Simulation summary

Crystal & Case & Theory & Remark & Result \\
\hline
Al(CH3CH(CH2)CH3)(acac) adsorbed on Al-terminated Ni2Al3(10-11) & acac: acetylacetonate & optB88-vdW//rev-vdW-DF2 & the same calculation in rev-vdW-DF2 missed its lab check & formation energy relative to Al(s), CH$_{4}$(g), H$_{2}$O(g) and H$_{2}$(g) 3.04 eV \\
silicon monovacancy near the interface of Si$_{2}$N$_{2}$O with the (001) face of silicon & on the Si side, 3.5 Å from interface 2, site with 4 Si nearest neighbors, Fermi level at the Si valence band maximum, Si reservoir & r2SCAN & one site in one model; a nearby site is lower; a lower state of another sort isn't counted; includes a wider rearrangement of the stack; not converged with the cell's size; not checked against measurements & formation energy, charge state 0 2.57 eV \\
F_i in a-In-Ga-Zn-O (In:Ga:Zn = 1:2:1) & site where it relaxes to a fluoride ion in the -1 charge state, d(F–Ga) = 2.03 Å, d(F–In) = 2.32, 2.58 Å, E$_{F}$ = E$_{C}$, μ_F = ½E(F$_{2}$) & HSE06 & a learned potential made the glass; not checked against measurements; one site in one model & formation energy of the defect in the -1 charge state -3.24 eV \\
NH$_{2}$ adsorbed on a (110) molybdenum surface already carrying 2.3 ethylcyclopentadienyl ligands per square nanometer & cell cross-section 1.75 nm^2 & rev-vdW-DF2 & this method missed its lab check on clean surfaces & formation energy referenced to gas-phase NH$_{3}$ and H$_{2}$ -0.94 eV \\
CH2 adsorbed on Co/Si-terminated CoSi2(110) & - & optB88-vdW//rev-vdW-DF2 & the same calculation in rev-vdW-DF2 missed its lab check & formation energy referenced to gas-phase CH$_{4}$ and H$_{2}$ 0.35 eV \\
O vacancy near the interface of an amorphous Al$_{2}$O$_{3}$ layer on a MoS$_{2}$ monolayer & molecular O$_{2}$ reference state, Fermi level at E$_{v}$ of the MoS$_{2}$ monolayer, site bonded to 3 Al lying 6.3 Å into amorphous Al$_{2}$O$_{3}$ from interface 2 & r2SCAN+rVV10 & one site in one model; includes a wider rearrangement of the stack; an unsure charge correction; not checked against measurements & formation energy, charge state +1 4.11 eV \\
interstitial oxygen in amorphous In$_{2}$O$_{3}$ & at a site where it sits at charge 0 as a peroxide ion, one O bonded to In at 2.17, 2.46 and 2.46 Å, the other O to In at 2.12 and 2.22 Å, E$_{F}$ at the CBM, referenced to ½O$_{2}$ & HISS & a learned potential made the glass; not checked against measurements, and a related check on crystals missed; one site in one model; may include the glass's own relaxation & formation energy of the defect in the -2 charge state -1.55 eV \\
interstitial O in non-crystalline In-Zn oxide of metal ratio In:Zn = 5:1 & at a site where it rests at charge 0 as a peroxide ion, with O bonded to Zn at 2.02 Å, Zn at 2.04 Å, In at 2.26 Å, and O bonded to In at 2.14 Å, In at 2.15 Å, Fermi level at the conduction band minimum, against ½O2 & DD-PBE0 & a learned potential made the glass; not checked against measurements, and a related check on crystals missed; a single hole may be bound too weakly; one site in one model; includes a lasting rearrangement of the glass & formation energy of the defect in the -1 charge state 0.00 eV \\
an O vacancy near the interface of amorphous La2O3 on amorphous HfO2 & 3.2 Å into the amorphous HfO2 from interface 2, at a site bonded to 3 Hf, Fermi level at the VBM of amorphous La2O3, against O2 molecules & HISS & one site in one model; not converged with the cell's size; a lower structure may be missing; not checked against measurements & formation energy, charge state +2 -1.38 eV \\
Ni(111) with adsorbed cyclo-C(CH$_{3}$)N(CH$_{3}$)SiHN(CH$_{3}$) & - & r2SCAN+rVV10//rev-vdW-DF2 & the same calculation in rev-vdW-DF2 missed its lab check; some starts fell apart, so it may be short-lived & formation energy with CH$_{4}$(g), NH$_{3}$(g), SiH$_{4}$(g) and H$_{2}$(g) as reference species 2.93 eV \\
vacant Al site near the interface of SiO$_{2}$ on both polar faces of Al$_{0.25}$Ga$_{0.75}$N & 5.8 Å into the Al0.25Ga0.75N from interface 1, the metal face, (0001), of Al0.25Ga0.75N against SiO2, at a site bonded to 4 N, Fermi level at the VBM of Al0.25Ga0.75N, against fcc Al & r2SCAN & one site in one model; not converged with the cell's size; not checked against measurements & formation energy, charge state -2 11.84 eV \\
a Si vacancy near the interface of HfO2/SiO2 on Si(110) & 2.7 Å into the Si from interface 4, the lower (110) face of Si against SiO2, at a site bonded to 4 Si, Fermi level at the VBM of Si, against Si & r2SCAN & one site in one model; a nearby site is lower; a lower state of another sort isn't counted; not checked against measurements & formation energy, charge state 0 3.08 eV \\
Si interstitial near the SiO$_{2}$/Si$_{3}$N$_{4}$ interface & 2.3 Å into the amorphous Si3N4 from interface 1, bonded to 2 N at charge +2, bonded to 1 N + 3 Si at charge -2, Fermi level at the VBM of amorphous Si3N4, against Si & r2SCAN & one site in one model; its rebonding leaves an atom further out short of a bond; not converged with the cell's size; not checked against measurements & formation energy, charge state +2 0.32 eV \\
vacant O site near the interface of orthorhombic-phase Hf$_{0.5}$Zr$_{0.5}$O$_{2}$(100) on amorphous Al$_{2}$O$_{3}$ & 1.0 Å into the amorphous Al2O3 from interface 2, at a site bonded to 2 Al + 1 Zr, Fermi level at the VBM of orthorhombic Hf0.5Zr0.5O2, against O2 molecules & HSE06 & one site in one model; not checked against measurements & formation energy, charge state +1 2.58 eV; formation energy, charge state 0 6.35 eV \\
Al(dmap)Cl adsorbed on Al/Cu-terminated θ-CuAl2(101) & dmap: 1-dimethylamino-2-propoxide & r2SCAN+rVV10//rev-vdW-DF2 & the same calculation in rev-vdW-DF2 missed its lab check & formation energy, reference states Al(s), CH$_{4}$(g), H$_{2}$O(g), NH$_{3}$(g), HCl(g) and H$_{2}$(g) 0.38 eV \\
Al on Si's site near the interface of SiO2 on the polar faces of 4H-SiC & 1.3 Å into the amorphous SiO2 from interface 2, the C face, (000-1), of 4H-SiC against SiO2, at a site bonded to 1 C + 3 O, Fermi level at the VBM of 4H-SiC, against fcc Al and Si & r2SCAN & one site in one model; not checked against measurements & formation energy, charge state +1 2.41 eV; formation energy, charge state 0 1.94 eV; formation energy, charge state -1 2.02 eV \\